1. Hg2Mg4SeTe5 (space group P3m1): HSE06 hybrid DFT calculated minimum direct band gap 0.698 eV
2. AlBiO3 (space group C2/m): r2SCAN+D4 volume per atom 12 Å³ per atom
3. NiPSr (space group P-6m2), on the lattice of SrPtP: LAK (remark: doubtful) largest on-site spin moment 0.441 μ_B
4. AgAuCaY (space group F-43m): rev-vdW-DF2 average DOS within approximately ±0.2 eV of the Fermi level 0.686 states/eV per atom, average band velocity magnitude at E_F 5.702 10⁵ m/s
5. Ga2PoS4 (space group I4/m): optB88-vdW formation energy from the elements -0.7 eV per atom
6. IrNiSi2 (space group Pmm2): HSE06 hybrid DFT formation energy from the elements -0.6 eV per atom
7. Sr2MgAlIn2 (space group Cm), +0.75% uniaxial strain along [010]: r2SCAN+D3(BJ) volume per atom 28 Å³ per atom
8. CaBeF4 (space group I41/a), +1.8% shear strain between [110] and [001]: optPBE-vdW strain energy 0.501 meV atom⁻¹, shearing stress 0.788 GPa
9. Bi2Ca2CsRb (space group P4mm): r2SCAN meta-GGA (remark: doubtful) directionally averaged hole effective mass (harmonic mean) 2.407 m_e
10. MoV3 (space group P4/mmm): SevenNet-l3i5 (machine-learned potential) bulk elastic modulus 189 GPa
11. Au2BaGa2Hf (space group P-6m2): HSE06 hybrid DFT average DOS within approximately ±0.2 eV of the Fermi level 0.386 states/eV per atom
12. Cd2MgS4Zn (space group R3m): MACE-MPA-0 (machine-learned potential) bulk elastic modulus 55 GPa
13. SiZn4 (space group I4/m): HSE06 hybrid DFT lowest Γ-point phonon frequency excluding acoustic modes (imaginary reported as negative) 97.40 cm-1
14. Sb4S2Te3Se (space group Pm): TPSSh calculated energy band gap 0.5 eV
15. Cd2Zn2S3Se (space group Cmm2), +1.2% uniaxial strain along [010]: DFT-LDA volume per atom 22 Å³ per atom
16. Cd2AlBiO6 (space group R3), on the lattice of Mg2AlBiO6: r2SCAN meta-GGA lowest Γ-point phonon frequency excluding acoustic modes (imaginary reported as negative) 76.15 cm-1, average high-frequency dielectric constant 4.552, long-wavelength refractive index n_∞ averaged over polarisation directions 2.134
17. CsCdAs (space group C2/m): DFT (PBEsol) Hill shear modulus 8.36 GPa, Young's modulus E in the Hill approximation 21.44 GPa, Poisson's ratio from the Hill-averaged bulk and shear moduli 0.282, isotropic aggregate V_P 2.332 km s⁻¹, polycrystalline transverse sound velocity 1.286 km s⁻¹
18. Li6PO5I (space group F-43m): r2SCAN+D3(BJ)-ATM calculated minimum direct band gap 6.229 eV
19. Zr5NbAu2 (space group P-4m2): PET-OMat-S (machine-learned potential) formation energy from the elements -0.3 eV per atom
20. FeAu2Sb (space group I4/mmm): DFT (PBEsol) (remark: not the ground state) lowest Γ-point phonon frequency excluding acoustic modes (imaginary reported as negative) 33.51 cm-1
21. Al2As3Ga (space group I-4m2), +1.2% biaxial strain in the (110) plane: PET-OMAD-S (machine-learned potential) strain energy 1.912 meV atom⁻¹, avg. in-plane stress (+ = tension) 1.125 GPa
22. ZrP2 (space group P6/mmm): CHGNet 0.3.0 (machine-learned potential) (remark: without LO-TO splitting) ω_max(Γ) 173 cm-1
23. C49 Si2Zr: OFR2 average DOS within approximately ±0.2 eV of the Fermi level 0.244 states/eV per atom
24. Pb6SSeTe4 (space group C2/m): GFN1-xTB (tight binding) bulk elastic modulus 99 GPa